{"formula": "tetragonal (P42/nmc) Hf0.5Zr0.5O2 with Ti on 9.38% of the cation sites", "case": "stress-free, one quasi-random Zr15Hf14Ti3O64 cell", "xc": "r2SCAN", "remark": "not checked against measurements; the tetragonal cell is distorted, and is tetragonal only on average", "orientationally averaged ε_∞": 4.96}
{"formula": "gas-phase dissociation RhCp(PMe3)⁺ → RhCp⁺ + PMe3", "xc": "ωB97M-V//ωB97X-D3(BJ)", "remark": "not checked against measurements", "dissociation energy (T = 0 K) [eV]": 2.72}
{"formula": "first transition state in the aqueous cleavage of the Si-O bond of SiF-O at a corner of the cube Si8O12, whose other corners bear H (a cluster model of SiO2) by H3PO4", "case": "3 further explicit waters, etchant at 1 mol/L, associative path; at this point: Si-O forms", "xc": "B3LYP-D4/C-PCM", "r(Si–O_leaving) [Å]": 1.625, "magnitude of the unstable-mode frequency [cm^-1]": 113, "length of the forming Si–O bond [Å]": 2.189, "∠(incoming group···central atom–leaving group) [°]": 82}
{"formula": "tetragonal (P42/nmc) Hf0.5Zr0.5O2 with Mg on 3.12% of the cation sites and W on 3.12% of the cation sites", "case": "stress-free, one quasi-random Hf15Zr15MgWO64 cell", "xc": "r2SCAN+rVV10", "remark": "not checked against measurements", "min(a_pc, b_pc, c_pc) [Å]": 5.060, "intermediate axis length of the pseudocubic unit cell [Å]": 5.063, "longest pseudocubic axis [Å]": 5.200}
{"formula": "one Pb atom on a perfect, vacancy-free 1H-WSe2 ML sheet (freestanding)", "case": "at the transition state for crossing the sheet", "xc": "r2SCAN+rVV10", "structural deformation energy of the sheet [eV]": 7.63}
{"formula": "(010) YF3 surface", "case": "reaction Y* + 3 F* + HI(g) → Y vacancy + YF2I(g) + HF(g) at a top Y atom (originally bonded to 8 F), 1.66 nm^2 surface supercell", "xc": "r2SCAN+rVV10", "remark": "this method missed its lab check on which materials etch", "total reaction energy per atom removed [eV]": 6.57}
{"formula": "gaseous Al(EtCp)Cl2", "case": "10 Pa in 100 Pa N2", "xc": "unimolecular rate theory on ωB97M-V//PBE0-D3(BJ)", "remark": "this method missed its lab check on main-group rates", "log k upper limit (base 10, k in s⁻¹) for total one-step unimolecular decomposition at 100 °C": -15.3, "log k upper limit (base 10, k in s⁻¹) for total one-step unimolecular decomposition at 200 °C": -9.3, "log k upper limit (base 10, k in s⁻¹) for total one-step unimolecular decomposition at 300 °C": -5.4, "log k upper limit (base 10, k in s⁻¹) for total one-step unimolecular decomposition at 400 °C": -2.6, "T(k_tot,upper = 0.01 s⁻¹) for one-step unimolecular decomposition [°C]": 425}
{"formula": "amorphous 2:2:1 indium-gallium-zinc oxide", "case": "Zn atom (bonded to 4 O; 2.41 Å from the defect) at interstitial H (charge -1; as a hydroxyl; nearest metals Zn at 2.4 Å, Ga at 2.5 Å, In at 2.5 Å, In at 3.0 Å and Ga at 3.2 Å)", "xc": "LAK on r2SCAN geometries", "remark": "such values missed their lab check; a learned potential made the glass; it may ionize in a larger cell; metals trap two of the electrons, and in HSE06 such forms are almost never as stable as charge +1", "electric quadrupole interaction constant C_Q(⁶⁷Zn) [MHz]": -23.6}
{"formula": "the Σ9 (221)[1-10] symmetric tilt grain boundary in fcc Ag", "xc": "r2SCAN", "distance from the center of the largest interstitial hole to the nearest nucleus [Å]": 2.25}
{"formula": "gaseous SiMe3(SMe)", "case": "name: (methanethiolato)trimethylsilane", "xc": "r2SCAN-D4//ωB97X-D3(BJ)", "remark": "not checked against measurements", "IP_vert [eV]": 8.39, "first adiabatic ionization energy [eV]": 8.15}
{"formula": "α-cristobalite SiO2(101) with 4.9 single Si-OH groups per nm²", "case": "etch step (*O)2(*S)SiF + H2O(g) → (*O)(*S)SiF(OH) + *OH (H2O breaking the Si-O back bond; S in place of one of the site's O neighbours), 1.63 nm^2 surface supercell", "xc": "HSE06-D3(BJ)//r2SCAN+rVV10", "remark": "r2SCAN+rVV10 missed its lab check on barriers", "forward activation barrier starting from the adsorbed reactant [eV]": 1.89, "transition-state energy relative to the separated reactants [eV]": 1.28, "reverse reaction barrier [eV]": 0.85}
{"formula": "clean Rh(111)", "case": "surface Rh atom (bonded to 9 Rh, and to N of the adsorbate; 0.1 Å above the adsorbate-free surface's top heavy atom; one of 3 alike) beside the adsorbed product of the step N2H4 → NHNH2* + H* (N2H4 dissociates at a bond to H), adsorbed at an areal density of 1.01/nm²", "xc": "r2SCAN on r2SCAN+rVV10 geometries", "remark": "the product may have lower forms", "Rh Bader charge (ground state) [e]": 0.11, "atoms-in-molecules (AIM) charge on Rh with the core vacancy present and its charge counted [e]": -0.01}
{"formula": "otherwise H-covered Si(001)-2×1", "case": "reaction CH3* + H* → CH4(g) (recombinative desorption) at the two atoms of one dimer (Si-CH3 and Si-H), 2.36 nm² cell", "xc": "r2SCAN+rVV10", "transition-state interatomic distance of the C–H bond made in the reaction [Å]": 1.38, "TS bond length of the Si–C bond that is cleaved [Å]": 2.13, "TS bond length of the Si–H bond that is cleaved [Å]": 2.00, "lower bound on the imaginary frequency of the transition state [cm^-1]": 1220}
{"formula": "hydroxylated bixbyite-type In2O3(111) (3.4 bridging OH nm⁻²)", "case": "band of the bend of OH bonded to three In (the higher in wavenumber of 2 such; 3 modes per cell) at the reacting site before the step O-H* + HfCl4 → O-HfCl3* + HCl, supercell cross-section 1.8 nm²", "xc": "r2SCAN+rVV10", "remark": "such values missed their lab check in r2SCAN+rVV10", "position of the band's lowest-lying mode in the harmonic approximation [cm^-1]": 641, "position of the band's highest-lying mode in the harmonic approximation [cm^-1]": 669}
{"formula": "C on Si's site near the interface of nitrided SiO2 on 4H-SiC(11-20)", "case": "in 4H-SiC, 3.7 Å from interface 2, site coordinated by 4 C", "xc": "HISS", "remark": "one site in one model; the same calculation in HSE06 missed its lab check", "effective electron correlation energy, U_eff, of the defect in charge state 0 [eV]": 3.41, "effective electron correlation energy, U_eff, of the defect in charge state -1 [eV]": 0.24}
{"formula": "free-standing ZrO2 slab (parent phase: polar orthorhombic Pca21, orientation: (001), cation layers: 6)", "case": "polar axis c, 1×2 cell, with 2 × (OH⁻ added on the positive face and H⁺ added on the negative face), doped with 1 Al for Zr and 1 interstitial H per 53 Å² cell, dopants in the outermost cation layer at the polarization's negative face", "xc": "r2SCAN on r2SCAN+rVV10 geometries", "remark": "not checked against measurements", "energy of solution of aluminum from corundum and H2O, forming monoclinic ZrO2 [eV per Al]": -0.774}
{"formula": "Al(C2H5)2(acac) adsorbed on the Al/Ni-terminated (110) surface of NiAl", "case": "acac: acetylacetonate", "xc": "RPBE//rev-vdW-DF2", "remark": "the same calculation in rev-vdW-DF2 missed its lab check", "adsorption energy E_ads (negative = bound) [eV]": 1.31, "reaction energy to form it from solid aluminum and gaseous CH4, H2O and H2 [eV]": 9.03}
{"formula": "a-InGaZnO4 at a low density of 4.75 g/cm³", "case": "metal atom (of those within 4 Å) whose 1s level changes most at interstitial H (charge +1)", "xc": "HSE06 ΔSCF on r2SCAN geometries", "remark": "not checked against measurements; a learned potential made the glass; without the cell's charged background, about 0.2 eV higher per unit of positive charge; some sites aren't minima in HSE06; some sites include a lasting rearrangement of the glass", "Zn 2p ⟨ΔE_b⟩ over 11 Zn sites (zero at the mean Zn binding energy of the film without defects) [eV]": 0.38, "Zn 2p CLS (min. of 11 Zn sites, site BE minus average Zn BE in the defect-free film) [eV]": -0.21, "Zn 2p BE shift vs. the defect-free film's Zn mean (highest of 11 sites occupied by Zn) [eV]": 0.98, "mean Zn 2p binding energy of the 4 sites bound to 3 O minus that of all Zn atoms in the defect-free film [eV]": 0.66, "mean Zn 2p binding energy of the 7 sites bound to 4 O minus that of all Zn atoms in the defect-free film [eV]": 0.22}
{"formula": "w-GaN:Nd with Nd at 4.17% of cation sites", "case": "relaxed lattice parameters and positions (zero stress), one Ga46Nd2N48 SQS, no configurational averaging", "xc": "r2SCAN", "remark": "not checked against measurements", "a-axis lattice constant [Å]": 3.215, "c-axis lattice parameter [Å]": 5.223}
{"formula": "2D GeSe (monolayer, SnS prototype)", "case": "biaxial strain ε = +1%, relaxation started from a polar configuration", "xc": "PBEsol", "remark": "not checked against measurements", "VBM relative to the vacuum level above [eV]": -4.484, "CBM vs. vacuum (top surface) [eV]": -3.506}
{"formula": "polar orthorhombic (Pca21) ZrO2 with Zn on 3.12% of the cation sites and W on 3.12% of the cation sites", "case": "stress-free, one quasi-random Zr30ZnWO64 cell", "xc": "r2SCAN", "remark": "not checked against measurements", "VRH bulk modulus [GPa]": 183, "Hill shear modulus, G_H [GPa]": 98}
{"formula": "InGaZnO4 (R3m) containing 1.4×10²¹ cm⁻³ of Ce_Ga defects (11.1% of Ga sites)", "case": "Ga and Zn ordered into separate layers, periodic impurities in the neutral charge state, lattice vectors from r2SCAN before doping, SOC off", "xc": "TASK on r2SCAN geometries", "remark": "the same calculation in HSE06 missed its lab check; dopant states pin the Fermi level, so the carrier count is an estimate", "electron optical mass parallel to c for the rigid-band host at equal carrier concentration [mₑ]": 0.340, "Drude effective mass transverse to the c axis of the dopant-free host with the same number of electrons in rigid bands [mₑ]": 0.337}
{"formula": "amorphous In-Ga-Zn oxide (In:Ga:Zn = 3:2:1)", "case": "O atom (bonded to 2 In and 1 Ga at 1.86 to 2.11 Å) (the higher in coupling of 2 such), defect-free, quenched sample 2", "xc": "r2SCAN with semicore states", "remark": "such values missed their lab check; a learned potential made the glass", "NQCC C_Q for ¹⁷O [MHz]": 5.54}
{"formula": "AlMe3 adsorbed on Si0.5Ge0.5(100)-(2×1), with one Cl on each dimer atom", "case": "coverage 0.82 × 10¹⁴ cm⁻², molecular state", "xc": "HSE06-D3//r2SCAN+rVV10", "remark": "not checked against measurements; one random arrangement of the alloy; counts from the monomer, though the vapour can be largely dimers; at best metastable, as a reacted form is lower in r2SCAN+rVV10", "adsorption energy (negative if bound) [eV]": -0.47}
{"formula": "Ga1 N1", "case": "defect pair of indium on the gallium site and the hydrogen interstitial, charge -1, Cs symmetry, local vibrational mode: the 2nd highest of 3", "xc": "HSE06 at r2SCAN's lattice", "harmonic vibrational frequency (72-site supercell, single k-point) [cm^-1]": 1391}
{"formula": "wurtzite AlN with 8.33% Be and 8.33% Sn on the cation sublattice", "case": "relaxed lattice parameters and positions (zero stress), one Al40Be4Sn4N48 SQS, no configurational averaging", "xc": "HSE06", "remark": "the same calculation in r2SCAN+rVV10 missed its lab check", "kt2 (electromechanical coupling) [%]": 7.5}
{"formula": "amorphous Al2O3 with 7.2 OH groups/nm²", "case": "N atom (bonded to C and N, and to Al of the surface) of intact adsorbed 1,2,4-triazole, adsorbed at an areal density of 0.90/nm²", "xc": "PBEsol ΔSCF on r2SCAN+rVV10 geometries", "remark": "one small patch, and a learned potential made the glass; the surface is metastable, as it has a lower form", "N 1s binding energy (referenced to the vacuum level of the adsorbate-free surface, calibrated to one measured line) [eV]": 406.11}
{"formula": "splitting of surface-bound HI into adsorbed hydrogen and iodine atoms on Al/Co-terminated CoAl(110)", "xc": "r2SCAN+rVV10//rev-vdW-DF2", "remark": "not checked against measurements; the slab's lower magnetic state isn't used", "ΔE_rxn (species adsorbed separately) [eV]": -2.48}
{"formula": "intermediate in the gas-phase ligand-exchange reaction MoO2Br2 + Al(CH3)2Cl → MoO2BrCl + Al(CH3)2Br", "case": "spin singlet, original and newly formed bonds coexisting", "xc": "ωB97X-D3(BJ)", "entropy difference ΔS vs. free reactants (298 K, 1 bar) [J/(mol K)]": -175.8, "net Hirshfeld charge on the first reactant moiety [e]": 0.04}
{"formula": "aqueous cleavage of the Si-Si bond of SiH(OH)-SiH2 in the ring SiH(OH)(SiH2)4 (a cluster model of amorphous silicon) by HF2⁻", "case": "associative pathway, 3 additional explicit waters, etchant concentration 1 mol/L", "xc": "ωB97M-V/SMD//B3LYP-D4", "remark": "this method missed its lab check", "Gibbs free energy of the reactant complex relative to the separated reactants at 25 °C [kJ mol⁻¹]": 21.0, "relative Gibbs energy of TS1 (Si-F formation, 25 °C, separated reactants taken as zero) [kJ mol⁻¹]": 44.7, "ΔG for forming the first intermediate, an adduct, from the separate reactants at 25 °C [kJ mol⁻¹]": 26.9, "relative Gibbs energy of TS2 (Si-Si cleavage, 25 °C, separated reactants = 0) [kJ mol⁻¹]": 47.7, "Gibbs free energy change at 25 °C from the separated reactants to the second intermediate, with the bond broken and a new group bonded to the central atom [kJ mol⁻¹]": 29.8, "free energy at 25 °C of the third activated complex (2 hydrogen transfers) with the separated reactants taken as zero [kJ mol⁻¹]": 42.8}
{"formula": "nitrogen substituting for oxygen in amorphous indium gallium zinc oxide (In:Ga:Zn = 2:1:2)", "case": "where the removed O had bonds to Zn (1.88 Å), Ga (2.07 Å) and In (2.16 and 2.34 Å)", "xc": "r2SCAN", "remark": "a learned potential made the glass; not checked against measurements, and a related check on crystals missed; the RPA puts such levels lower in energy; one site in one model", "E_c − ε(+/-) [eV]": 0.56}
{"formula": "surface reaction AlH3F* → AlH3* + F* on the Al-terminated γ-TiAl(110) surface", "xc": "r2SCAN+rVV10//rev-vdW-DF2", "remark": "the same calculation in rev-vdW-DF2 missed its lab check; a bond is so stretched that an adsorbate may be little more than its pieces; the barrier may be far too high, as the path may not begin at the reactant's lowest pose; the slab's lower magnetic state isn't used", "E_a from the adsorbed reactant [eV]": 1.13}